Calculated properties

Q: What does r²SCAN+rVV10//rev-vdW-DF2 give for the dissociation of SiHBr₂* into SiBr₂* and H* on the Si-terminated HfSi(210) surface (lattice parameters b < c < a) (remark: not checked against measurements)?
A: The reaction energy for separately adsorbed reactants and products is 0.21 eV.

Q: What does RPBE//rev-vdW-DF2 give for the reaction MoF₆* + H* → MoF₅* + HF* on Mo/Si-terminated tetragonal MoSi₂(110) (remark: this method puts whole depositions too far uphill)?
A: The reaction energy for separately adsorbed reactants and products is -0.52 eV.

Q: What does optB88-vdW//rev-vdW-DF2 give for C₂H₆* dissociating to C₂H₅* + H* on Al/Cu-terminated η2-CuAl(001) (b < c < a) (remark: not checked against measurements)?
A: The reaction energy for separately adsorbed reactants and products is -0.16 eV.

Q: What does HSE06-D3(BJ)//r²SCAN+rVV10 give for the ligand transfer Cl* + HBr → Br* + HCl, which hands Br to a top Hf atom (originally bonded to 4 O and 3 Cl) on chlorinated monoclinic HfO2(-111), with 9.2 Cl per nm² (1.31 nm² cell) (remark: not checked against measurements; a far lower form of the product probably exists; includes the strain of a crowded layer)?
A: The reaction energy from the separated reactants to the separated products is -0.03 eV, the ΔE_rxn (separated reactants → adsorbed products, before desorption) is -0.31 eV and the product desorption energy is 0.28 eV.

Task: estimate the r²SCAN+rVV10//rev-vdW-DF2 result for *RuH₂ → *RuH + *H on the Al/Ru-terminated RuAl(110) facet (remark: this method puts whole depositions too far uphill; the energy of spin polarization is rev-vdW-DF2's; the slab's lower magnetic state isn't used).
Answer: reaction energy for separately adsorbed reactants and products -0.37 eV

Q: What does r²SCAN+rVV10 give for the etch step (*N)(*O)2Si(NH2) + HF(g) → (*O)2SiF(NH2) + *NH (HF breaking the Si-N back bond) on amorphous Si₂N₂O surface bearing 1.7 NH₂ groups, 3.4 OH groups and 3.4 NH groups per square nanometer (Si site, starting coordination 2 O (1.63, 1.64 Å) + 2 N (1.71, 1.72 Å), rupture of the 1.72 Å bond, lateral cell area 1.18 nm²) (remark: not checked against measurements; its edge-sharing tetrahedra may be unusually reactive; one patch of a glass that a learned potential made; one site of one small amorphous model; the surface is metastable, as it has a lower form)?
A: The ΔE (separated reactants → product) is -0.63 eV.

Q: What does rev-vdW-DF2 give for *Hf(NH₂)Br₄ → *Hf(NH₂)Br₃ + *Br on the Hf/N-terminated HfN(100) facet (remark: this method puts whole depositions too far uphill)?
A: The reaction energy for separately adsorbed reactants and products is -0.61 eV.

Q: What does r²SCAN+rVV10//rev-vdW-DF2 give for the surface step AlH₃* + NiCl₂* → AlH₃Cl* + NiCl* on the aluminum-terminated (100) face of NiAl (remark: this method puts whole depositions too far uphill)?
A: The reaction energy for separately adsorbed reactants and products is 0.08 eV.

Q: What does optB88-vdW//rev-vdW-DF2 give for the reaction Al(CH3)2(Cp)* → Al(CH3)2* + (Cp)* on Al-terminated D023-ZrAl3(110) (remark: this method puts whole depositions too far uphill)?
A: The reaction energy for separately adsorbed reactants and products is -0.20 eV.

Task: estimate the rev-vdW-DF2 result for the reaction H₂O₂* → 2 OH* on Ir(111) precovered with 1.9 (EtCp) per nm² (supercell area of 1.61 nm²) (remark: not checked against measurements).
Answer: reaction energy for separately adsorbed reactants and products -2.42 eV

Q: What does rev-vdW-DF2//r²SCAN+rVV10 give for the reaction Si2H5* + H* → SiH2* + SiH4(g) (elimination from an adsorbed fragment; the group's SiH3 leaves with the other site's H) at two bonded surface atoms (Ge-Si2H5 and Ge-H) on otherwise H-terminated Ge(110) (1.36 nm² supercell) (remark: not checked against measurements; other bonds change too)?
A: The reaction energy including product desorption is 1.19 eV, the reaction energy with products still adsorbed is 1.02 eV and the desorption energy of the gaseous product is 0.17 eV.

Task: estimate the RPBE//rev-vdW-DF2 result for the reaction Ti(CH3)2Cp2* + H* → Ti(CH3)2(Cp)* + CpH* on Si-terminated TiSi(210) (axes b < c < a) (remark: this method puts whole depositions too far uphill).
Answer: reaction energy for separately adsorbed reactants and products 0.32 eV

Q: What does rev-vdW-DF2 give for the reaction CH3OH* → CH3* + OH* on Rh(211) precovered with 1.7 (Cp) per nm² (1.78 nm² cell) (remark: not checked against measurements; the search may have missed a lower arrangement of the layer)?
A: The reaction energy for separately adsorbed reactants and products is -0.93 eV.

Task: estimate the rev-vdW-DF2 result for the reaction SiH3Cl* → SiH3* + Cl* on Si-terminated CoSi2(111) precovered with 1.3 iPr-amd per nm² (1.49 nm² cell, iPr-amd: N,N'-diisopropylacetamidinate) (remark: not checked against measurements).
Answer: reaction energy for separately adsorbed reactants and products -0.70 eV

Q: What does rev-vdW-DF2 on r²SCAN+rVV10 geometries give for the reaction Zr-O + HBr → Zr-Br + H-O of one molecule with one Zr-O bond in amorphous ZrO2 (mean over 3 typical bonds) (remark: the same calculation in r2SCAN+rVV10 missed its lab check on reaction energies; a learned potential made the glass; the search is unsure in glasses with a metal; many such bonds gave no path; at some sites the attacked bond doesn't fully break; at some sites it includes a lasting rearrangement of the glass)?
A: The product-state energy with the free molecule plus empty glass as the zero of energy (negative = more stable) is 1.93 eV.

Q: What does RPBE//rev-vdW-DF2 give for the reaction CH3OH* → CH2OH* + H* on Ru(0001) precovered with 11.8 O per nm² (1.02 nm² cell) (remark: not checked against measurements)?
A: The reaction energy for separately adsorbed reactants and products is 0.78 eV.

Task: estimate the rev-vdW-DF2//r²SCAN+rVV10 result for the etch step *NH2 + *NH → *N + NH3(g) (NH3 forming from NH2 and a neighbouring NH; once the site has reacted with 3 HF) on TiN(100) at zero adsorbate coverage (1.16 nm² supercell) (remark: not checked against measurements; other bonds change too; the initial surface may have a lower form; the reference surface relaxed to a lower form).
Answer: ΔE_rxn (separated products, best site found) 0.45 eV

Q: What does RPBE//r²SCAN+rVV10 give for the reaction O-ZnCl* + H2O → O-Zn(OH)* + HCl (co-reactant's ligand exchange; following O-H* + ZnCl2 → O-ZnCl* + HCl; the grafted Zn is bonded to one O and one OH of the surface) on hydroxylated ZnO(0001) (wurtzite) with 5.6 μ-OH per nm² (cell area 1.08 nm²) (remark: not checked against measurements; the polar slab has an unscreened field; the reference surface relaxed to a lower form; the surface rearranged as it relaxed)?
A: The ΔE_rxn (separated reactants → separated products, best site found) is 0.88 eV.

Q: What does HSE06-D3(BJ)//r²SCAN+rVV10 give for the ligand transfer F* + In(CH3)3 → CH3* + InF(CH3)2, which hands CH3 to a top Li atom (originally bonded to 5 F) on (100) LiF (1.18 nm² supercell) (remark: not checked against measurements; the ligand ends on another atom)?
A: The reaction energy from the separated reactants to the separated products is 2.24 eV.

Q: What does rev-vdW-DF2 give for the surface reaction SiF₂CH₃_ads → CH₃_ads + SiF₂_ads over Pt(111) (remark: not checked against measurements)?
A: The reaction energy for separately adsorbed reactants and products is -0.40 eV.

Q: What does r²SCAN+rVV10//rev-vdW-DF2 give for the dissociation of adsorbed SiH₃CH₃ into adsorbed CH₃ and SiH₃ on Si-terminated NbSi₂(101̄2) with 6.5 preadsorbed Br atoms per nm² (supercell area of 1.53 nm²) (remark: not checked against measurements; the surface itself rearranges; an adsorbed state may be short-lived)?
A: The reaction energy for separately adsorbed reactants and products is 0.26 eV.

Q: What does RPBE//r²SCAN+rVV10 give for the etch step (*N)2(*NH)Ti(NH2) + HF(g) → (*N)2(*NH)TiF + NH3(g) (HF replacing NH2; Ti in place of the reacting Si atom) on NH₂/NH-terminated β-Si₃N₄(0001) (6.0 NH₂/nm², 6.0 NH/nm²) (cell area 1.50 nm²) (remark: not checked against measurements)?
A: The reaction energy from separated reactants to separated products is -1.47 eV, the ΔE (separated reactants → adsorbed products) is -1.26 eV and the desorption energy of the gas-phase product is -0.21 eV.

Q: What does RPBE//rev-vdW-DF2 give for the reaction CH2C(CH2)N* → CH2CN* + CH2* on Ni/Si-terminated NiSi(111) precovered with 2.6 Ni per nm² (1.16 nm² cell) (remark: not checked against measurements)?
A: The reaction energy for separately adsorbed reactants and products is 0.24 eV.

Task: estimate the rev-vdW-DF2 on r²SCAN+rVV10 geometries result for the reaction Se-Se + H2O → Se-OH + H-Se of one molecule with one Se-Se bond in amorphous phase of As₂Se₃ (representative 2.36 Å Se–Se bond, attacked Se with 1 Se + 1 As neighbours, leaving Se with 1 Se + 1 As at 108° to the bond) (remark: the same calculation in r2SCAN+rVV10 missed its lab check on reaction energies; a learned potential made the glass).
Answer: product-state energy with the free molecule plus empty glass as the zero of energy (negative = more stable) 1.17 eV